Formula  Space group  System  Theory  Remark  Result  experimental value
CH2CCH2(ads) → CH2CCH(ads) + H(ads) on IrAl(110) with mixed Al/Ir termination  -  -  harmonic transition-state theory on optB88-vdW//rev-vdW-DF2  the same calculation in rev-vdW-DF2 missed its lab check on barriers  log10 of the forward rate constant in s⁻¹ (200 °C) 6.4; log10 of the forward rate constant in s⁻¹ (300 °C) 7.6; log10 of the forward rate constant in s⁻¹ (400 °C) 8.4; log10 of the backward rate constant in s⁻¹ (300 °C, per site at unit coverages) 1.1; log10 of the reaction probability per collision from the gas (300 °C) 0.0  -
amorphous SiO2 with a methylated surface, used as a model of SiOCH, having 2.8 Si-CH3 and 1.4 OH per square nanometer  -  reaction O-H* + TiCl4 → O-TiCl3* + HCl, supercell area of 1.45 nm²  HSE06-D3(BJ)//r2SCAN+rVV10  not checked against measurements; one patch of a glass that a learned potential made; the slab may have a lower form  reaction energy (from the separated reactants to the adsorbed products) -0.72 eV; reaction energy (from the separated reactants to the separated products) -0.36 eV; desorption energy of the gaseous product 0.36 eV  -
the gas-phase dissociative ionization e⁻ + SiFCl2Br → SiCl2Br⁺ + F + 2 e⁻  -  -  r2SCAN-D4//ωB97X-D3(BJ)  not checked against measurements  thermochemical threshold energy at 0 K 14.24 eV  -
Si  -  substitutional Al neighboring substitutional As (Al_Si–As_Si), lowest-energy configuration for each charge state  r²SCAN  -  relaxation volume (charge 0) 6.9 Å³; slope of the formation energy with tensile biaxial strain in the (001) plane (charge 0) -53 meV/%; slope of the formation energy with tensile strain under uniaxial stress along [110] (charge 0, minimum over orientations) -27 meV/%; slope of the formation energy with tensile strain under uniaxial stress along [110] (charge 0, maximum over orientations) -23 meV/%  -
perovskite CaHfO3  -  (110) film at 0% biaxial strain, space group P-1  HSE06 on r2SCAN+rVV10 geometries  not checked against measurements  calculated band gap 6.11 eV  -
Cu  Fm-3m  (501) surface, unreconstructed (100) vicinal  RPBE on rescaled PBEsol geometries  not checked against measurements  surface energy 1.31 J/m2  Cu (Fm-3m): mean surface energy 1.73 J/m² (at high temperature, zero creep)
amorphous RuO2 film on Ru(0001) bearing 3.8 OH/nm² (model of the native oxide on Ru)  -  tricarbonyl(trimethylenemethane)ruthenium adsorbed on a full inhibitor layer of (dimethylamino)trimethylsilane (bound by SiMe3(NMe2) + H* → SiC3H9* + C2H7N; 2.5 per nm²), less one molecule per cell,, supercell area of 1.57 nm²  transition-state theory on optB88-vdW//r2SCAN+rVV10  not checked against measurements; its electronic state is in doubt; one patch of a glass that a learned potential made; with estimated vibrations  Arrhenius activation energy of molecular desorption (250 °C) 0.63 eV; log10 of the rate constant of molecular desorption in s⁻¹ (150 °C) 10.7; log10 of the rate constant of molecular desorption in s⁻¹ (250 °C) 12.1; log10 of the rate constant of molecular desorption in s⁻¹ (350 °C) 13.1  -
gaseous (cyclopentadienyl)tris(dimethylamido)zirconium (ZrCp(NMe2)3)  -  Zr atom (bonded to 3 N and 5 C), free molecule  PBEsol ΔSCF on r2SCAN+rVV10 geometries  its lab check passed, but lacked some of these elements; less sure for a transition metal in a compound  core-level Zr 3d5/2 binding-energy shift (relative to Zr bonded to 4 Cl in gaseous ZrCl4) -3.77 eV  -
Si3H8 adsorbate on Mo3Si(110), Si-terminated  -  -  detailed balance with unit sticking on RPBE//rev-vdW-DF2  the same calculation in rev-vdW-DF2 missed its lab check on binding energies  log10 of the desorption rate constant in s⁻¹ (200 °C) 9.2; log10 of the desorption rate constant in s⁻¹ (300 °C) 11.0; log10 of the desorption rate constant in s⁻¹ (400 °C) 12.2  -
α-Al2O3  R-3c  C on O's site, charge -2, C1 symmetry, local vibrational mode: the highest of 2  r²SCAN  its lab check passed, but had no case like this  isotope shift of the harmonic wavenumber (¹³C in place of ¹²C at the defect's C) -32.1 cm-1  -
the reaction MoO2(acac)2* → MoO2(CH3C(O)CC(CH3)O)(acac)* + H* on Mo(110)  -  acac: acetylacetonate  rev-vdW-DF2  this method puts whole depositions too far uphill; close to its periodic image, so may depend on the cell's size  reaction energy (each species adsorbed separately) -1.16 eV  -
surface-bound cyclo-CCHCHCHCH on Si-terminated, (210)-oriented HfSi (unit cell with b < c < a)  -  -  RPBE//rev-vdW-DF2  the same calculation in rev-vdW-DF2 missed its lab check  formation energy (against CH4(g) and H2(g)) 6.30 eV  -